Computed values

We ran HISS on a (010)-oriented surface of W₃Mo₂Ni in Amm2, no. 38 (slab thickness = 8.1 Å) (remark: doubtful: it includes the strain energy of another functional's geometry) and found that its γ_surf is 3.67 J/m².
When a (11-20)-oriented surface of Ca₂Au₂PSb in P3m1, no. 156 (slab thickness = 4.4 Å) is calculated with rev-vdW-DF2 (remark: doubtful: it includes the strain energy of another functional's geometry), the γ_surf is 0.78 J/m².
We ran SevenNet-0 (machine-learned potential) on a (0001)-oriented surface of TiRh₃ in P6₃/mmc, no. 194 (slab thickness = 10.8 Å) and found that its γ_surf is 1.73 J/m².
We ran HISS on the (010) surface of La2AlSi in P21/m (12.2 Å film) (remark: doubtful: it includes the strain energy of another functional's geometry) and found that its γ_surf is 1.05 J/m².
We ran DFT (PBEsol) on the (010) surface of Y8Zn2In in C2/m (7.7 Å film) and found that its γ_surf is 1.04 J/m².
We ran PET-OMat-S (machine-learned potential) on the (100) surface of ScAlGe in Cmcm (5.9 Å film) and found that its γ_surf is 1.17 J/m².
We ran SCAN+rVV10 on the (110) surface of InAl2As3 in Cmc21 (12.3 Å film) (remark: doubtful: it includes the strain energy of another functional's geometry) and found that its γ_surf is 0.76 J/m².
When a (100)-oriented surface of ZrNbGa in P4/nmm, no. 129 (slab thickness = 3.8 Å) is calculated with DFT (PBEsol), the γ_surf is 2.21 J/m².